- SiO2 on Si(001) under 1.5% biaxial tension, Si atom (bonded to 1 H at 1.47 Å, 2 O at 1.62 to 1.75 Å and 1 Si at 2.32 Å; bonded to the added H; 0.2 Å into the Si from the interface) at interstitial H (charge +1; 0.4 Å into the amorphous SiO2 from the interface) in a stack: HSE06 hybrid DFT (remark: one small model of the interface; includes a wider rearrangement of the stack) silicon partial atomic charge (IAO scheme, ground state) 1.08 e
- SiO2 on the (0001) and (000-1) surfaces of 4H-SiC, Si atom (bonded to 4 O at 1.61 to 1.62 Å; 4.2 Å from the defect's centre; 5.1 Å into the amorphous SiO2 from the interface at the C face (000-1) of 4H-SiC) at interstitial H (charge +1; 3.8 Å into the amorphous SiO2 from the interface at the Si face (0001) of 4H-SiC) in a stack: HSE06 hybrid DFT (remark: one small model of the interface; a bond of the stack has broken) silicon partial atomic charge (IAO scheme, ground state) 1.87 e
- HfO2/SiO2/Si(001), Si atom (bonded to 3 Si at 2.35 to 2.42 Å; 0.0 Å from the defect's centre; 0.4 Å into the Si from the Si/SiO2 interface at the channel's lower face) at a Si dangling bond (backed by three Si) (charge -1; 0.4 Å into the Si from the Si/SiO2 interface at the channel's lower face) in a stack: HSE06 hybrid DFT (remark: one small model of the interface) silicon partial atomic charge (IAO scheme, ground state) -0.34 e